DFT results

| compound | space group | system | theory | remark | overall reaction energy per atom removed [eV] |
|---|---|---|---|---|---|
| bare MgO(100) surface | - | reaction Mg* + 2 Hacnac(g) → Mg vacancy holding 2 H + Mg(acnac)2(g) (acnac = 4-iminopent-2-en-2-olate) at a top Mg atom (originally bonded to 5 O), simulation cell with a 1.41 nm² cross-section parallel to the surface | rev-vdW-DF2//r²SCAN+rVV10 | r2SCAN+rVV10 missed its lab check on which materials etch | 0.57 |
| bulk solid SnF4 | I4/mmm | etch reaction SnF4(s) + Hhfac(g) → SnF3(hfac)(g) + HF(g) | HSE06-D3(BJ)//r²SCAN+rVV10 | only r2SCAN+rVV10 has a lab check's verdict | 1.58 |
| fluorinated α-Al2O3 (0001) surface with an F coverage of 10.2 nm⁻² | - | reaction Al* + 3 F* + 3 CH4(g) → Al vacancy + Al(CH3)3(g) + 3 HF(g) at a top Al atom (originally bonded to 3 F and 3 O), with surface reconstruction, 1.37 nm² surface cell | ωB97M-V//r²SCAN+rVV10 | r2SCAN+rVV10 missed its lab check on which materials etch; the starting site has a lower form; the surface has many rebuilt forms, and lower ones may exist | 10.36 |
| β-ZrF4(100) | - | reaction Zr* + 4 F* + 4 H2(g) → Zr vacancy + ZrH4(g) + 4 HF(g) at a top Zr atom (originally bonded to 6 F), 1.54 nm² cell | r²SCAN+rVV10 | this method missed its lab check on which materials etch | 13.14 |
| α-AlF3(01-12) + 1 AlF3 | - | reaction Al* + 3 F* + 3 Sn(acac)2(g) → Al(acac)3(g) + 3 SnF(acac)(g) at the added Al atom (originally bonded to 5 F), simulation cell with a 1.92 nm² cross-section parallel to the surface | RPBE//r²SCAN+rVV10 | r2SCAN+rVV10 missed its lab check on which materials etch | -0.09 |
| bulk solid NiCl2 | R-3m | etch reaction NiCl2(s) + CH3SH(g) → NiCl(SCH3)(g) + HCl(g) | RPBE//r²SCAN+rVV10 | only r2SCAN+rVV10 has a lab check's verdict | 1.12 |
| bulk ZrF4 | C2/c | etch reaction ZrF4(s) + CH3OH(g) → ZrF3(OCH3)(g) + HF(g) | RPBE//r²SCAN+rVV10 | only r2SCAN+rVV10 has a lab check's verdict | 0.79 |
| (0001) facet of LaF3 | - | reaction La* + 3 F* + SiBr4(g) → La vacancy + LaF2Br(g) + SiFBr3(g) at a top La atom (originally bonded to 9 F), simulation cell with a 1.33 nm² cross-section parallel to the surface | RPBE//r²SCAN+rVV10 | r2SCAN+rVV10 missed its lab check on which materials etch | 2.58 |
| (110)-oriented rutile TiO2 with a bare surface | - | reaction Ti* + 4 CH3COOH(g) → Ti vacancy holding 4 H + Ti(CH3COO)4(g) at a top Ti atom (originally bonded to 5 O), simulation cell with a 1.15 nm² cross-section parallel to the surface | HSE06-D3(BJ)//r²SCAN+rVV10 | r2SCAN+rVV10 missed its lab check on which materials etch; sensitive to the slab's thickness | -0.81 |
| bulk solid CoCl2 | R-3m | etch reaction CoCl2(s) + HCOOH(g) → CoCl(HCOO)(g) + HCl(g) | r²SCAN+rVV10 | - | 2.52 |
| bare NiO(100) surface | - | reaction Ni* + 2 CH3COOH(g) → Ni vacancy holding 2 H + Ni(CH3COO)2(g) at a top Ni atom (originally bonded to 5 O), simulation cell with a 1.38 nm² cross-section parallel to the surface | HSE06-D3(BJ)//r²SCAN+rVV10 | r2SCAN+rVV10 missed its lab check on which materials etch; a structure isn't fully relaxed; another spin state is close in energy | 1.13 |
| bulk solid ZnO | P63mc | etch reaction ZnO(s) + 2 Hacac(g) → Zn(acac)2(g) + H2O(g) | rev-vdW-DF2//r²SCAN+rVV10 | only r2SCAN+rVV10 has a lab check's verdict | 0.29 |
| chlorinated monoclinic HfO2(-111), with 9.2 Cl per nm² | - | reaction Hf* + 4 Cl* + pyridine(g) → Hf vacancy + HfCl4(py)(g) (py = pyridine) at a top Hf atom (originally bonded to 4 O and 3 Cl), 1.31 nm² cell | HSE06-D3(BJ)//r²SCAN+rVV10 | not checked against measurements; includes the strain of a crowded layer; may include a rearrangement of the surface | 0.86 |
| bulk solid FeCl2 | C2/m | etch reaction FeCl2(s) + PMe3(g) → FeCl2(PMe3)(g) | r²SCAN+rVV10 | - | 0.65 |
| adsorbate-free β-Ga2O3(010) | - | reaction Ga* + 3 CF3COOH(g) → Ga vacancy holding 3 H + Ga(CF3COO)3(g) at a top Ga atom (originally bonded to 3 O), simulation cell with a 1.37 nm² cross-section parallel to the surface | ωB97M-V//r²SCAN+rVV10 | r2SCAN+rVV10 missed its lab check on which materials etch; the surface is metastable, as it has a lower form | -3.17 |
| bulk MgCl2 | R-3m | etch reaction MgCl2(s) + 2 HBr(g) → MgBr2(g) + 2 HCl(g) | RPBE//r²SCAN+rVV10 | only r2SCAN+rVV10 has a lab check's verdict | 1.35 |
| (100) facet of AgCl | - | reaction Ag* + Cl* + Hacac(g) → Ag vacancy + Ag(acac)(g) + HCl(g) at a top Ag atom (originally bonded to 4 Cl), simulation cell with a 1.81 nm² cross-section parallel to the surface | HSE06-D3(BJ)//r²SCAN+rVV10 | r2SCAN+rVV10 missed its lab check on which materials etch; the whole slab distorted, so it may not be the real surface | 3.67 |
| (100) facet of HfF4 | - | reaction Hf* + 4 F* + SiH4(g) → Hf vacancy + HfHF3(g) + SiH3F(g) at a top Hf atom (originally bonded to 6 F), simulation cell with a 1.52 nm² cross-section parallel to the surface | ωB97M-V//r²SCAN+rVV10 | r2SCAN+rVV10 missed its lab check on which materials etch | 4.58 |
| YF3(010) | - | reaction Y* + 3 F* + HCl(g) → Y vacancy + YF2Cl(g) + HF(g) at a top Y atom (originally bonded to 8 F), 1.66 nm² cell | HSE06-D3(BJ)//r²SCAN+rVV10 | r2SCAN+rVV10 missed its lab check on which materials etch | 5.91 |
| (110) facet of MgF2 | - | reaction Mg* + 2 F* + DME(g) → Mg vacancy + MgF2(DME)(g) (DME = 1,2-dimethoxyethane) at a top Mg atom (originally bonded to 5 F), simulation cell with a 1.58 nm² cross-section parallel to the surface | RPBE//r²SCAN+rVV10 | not checked against measurements | 3.18 |
| Ir(111) with an adatom | - | reaction Ir* + 2 HCl(g) + 2 CO(g) → IrCl2(CO)2(g) + H2(g) at the added Ir atom (originally bonded to 3 Ir), 1.59 nm² cell | RPBE//r²SCAN+rVV10 | not checked against measurements; a structure isn't fully relaxed; its electronic state is in doubt | -2.34 |
| bulk solid LaCl3 | P63/m | etch reaction LaCl3(s) + pyridine(g) → LaCl3(py)(g) (py = pyridine) | rev-vdW-DF2//r²SCAN+rVV10 | only r2SCAN+rVV10 has a lab check's verdict | 1.86 |
| bare (111) facet of bixbyite-structured In2O3 | - | reaction In* + 3 HCl(g) + 2 N2H4(g) → In vacancy holding 3 H + InCl3(N2H4)2(g) at a top In atom (originally bonded to 5 O), simulation cell with a 1.78 nm² cross-section parallel to the surface | RPBE//r²SCAN+rVV10 | not checked against measurements | -3.10 |
| (10-14) facet of MnCl2 | - | reaction Mn* + 2 Cl* + PMe3(g) → Mn vacancy + MnCl2(PMe3)(g) at a top Mn atom (originally bonded to 5 Cl), simulation cell with a 1.58 nm² cross-section parallel to the surface | ωB97M-V//r²SCAN+rVV10 | not checked against measurements | 1.96 |
| (110) facet of ZnF2 | - | reaction Zn* + 2 F* + 2 SiCl4(g) → Zn vacancy + ZnCl2(g) + 2 SiFCl3(g) at a top Zn atom (originally bonded to 5 F), simulation cell with a 1.65 nm² cross-section parallel to the surface | RPBE//r²SCAN+rVV10 | r2SCAN+rVV10 missed its lab check on which materials etch | -0.32 |
| (111) facet of CaF2 | - | reaction Ca* + 2 F* + 2 Al(CH3)3(g) → Ca vacancy + Ca(CH3)2(g) + 2 AlF(CH3)2(g) at a top Ca atom (originally bonded to 7 F), simulation cell with a 1.52 nm² cross-section parallel to the surface | HSE06-D3(BJ)//r²SCAN+rVV10 | r2SCAN+rVV10 missed its lab check on which materials etch | 7.72 |
| bulk solid Y2O3 | Ia-3 | etch reaction 1/2 Y2O3(s) + 3 HCOOH(g) → Y(HCOO)3(g) + 1.5 H2O(g) | rev-vdW-DF2//r²SCAN+rVV10 | only r2SCAN+rVV10 has a lab check's verdict | 0.48 |
| (01-12) facet of InF3 | - | reaction In* + 3 F* + 3 HCl(g) → In vacancy + InCl3(g) + 3 HF(g) at a top In atom (originally bonded to 6 F), simulation cell with a 1.17 nm² cross-section parallel to the surface | RPBE//r²SCAN+rVV10 | r2SCAN+rVV10 missed its lab check on which materials etch | 1.65 |
| 5-fold site on the GaF3(01-12) surface | - | reaction Ga* + 3 F* + 2 Hhfac(g) → Ga vacancy + GaF(hfac)2(g) + 2 HF(g) at a top Ga atom (originally bonded to 5 F), simulation cell with a 2.01 nm² cross-section parallel to the surface | rev-vdW-DF2//r²SCAN+rVV10 | r2SCAN+rVV10 missed its lab check on which materials etch | 2.95 |
| clean hexagonal La2O3(0001) surface | - | reaction La* + 3 Hacac(g) → La vacancy holding 3 H + La(acac)3(g) at a top La atom (originally bonded to 6 O), simulation cell with a 1.20 nm² cross-section parallel to the surface | ωB97M-V//r²SCAN+rVV10 | r2SCAN+rVV10 missed its lab check on which materials etch | -2.03 |
| (100)-oriented δ-ZnCl2 surface | - | reaction Zn* + 2 Cl* + 2 HNMe2(g) → Zn vacancy + Zn(NMe2)2(g) + 2 HCl(g) at a top Zn atom (originally bonded to 4 Cl), simulation cell with a 1.82 nm² cross-section parallel to the surface | RPBE//r²SCAN+rVV10 | r2SCAN+rVV10 missed its lab check on which materials etch | 3.75 |
| SrF2(111) | - | reaction Sr* + 2 F* + C2H6(g) → Sr vacancy + SrF(C2H5)(g) + HF(g) at a top Sr atom (originally bonded to 7 F), 1.29 nm² cell | r²SCAN+rVV10 | this method missed its lab check on which materials etch | 9.69 |